DFT results

| Crystal | Case | Theory | Remark | Result |
|---|---|---|---|---|
| reaction MoH2(cyclo[C(CH2CH2)CHCHCHCH])(EtCp)* → MoH2(EtCp)* + cyclo[C(CH2CH2)CHCHCHCH]* on Mo(110) | - | rev-vdW-DF2 | this method puts whole depositions too far uphill | reaction energy with each species adsorbed separately -0.46 eV |
| reaction Ru(dmbd)(CO)3* + O* → Ru(CO)3* + CH3C(CH2)C(CH2)(CH3)O* on Ru(0001) | dmbd: 2,3-dimethylbutadiene | r2SCAN+rVV10//rev-vdW-DF2 | this method puts whole depositions too far uphill; a ligand is bound by another atom than usual | reaction energy with each species adsorbed separately 0.83 eV |
| amorphous SiO2 with 4.1 OH per nm² | reaction [C5H13O2Si]* + Ru(tmm)(CO)3 → [C5H13O2Si]Ru(tmm)(CO)2* + CO (Ru(tmm)(CO)3 = tricarbonyl(trimethylenemethane)ruthenium) at a full inhibitor layer of trimethoxy(propyl)silane (bound by Si(nPr)(OMe)3 + H* → SiC5H13O2* + CH4O; 2.8 per nm²), less one molecule per cell,, 1.45 nm² cell | r2SCAN+rVV10 | not checked against measurements; one patch of a glass that a learned potential made; the slab has a lower form | final-state energy with products adsorbed, relative to reactants at infinite separation 0.93 eV; reaction energy from the separated reactants to the separated products 1.01 eV |
| elementary step C₂H₂* + * → CHC* + H* on Rh(211) | - | rev-vdW-DF2 | not checked against measurements | reaction energy with each species adsorbed separately -0.43 eV |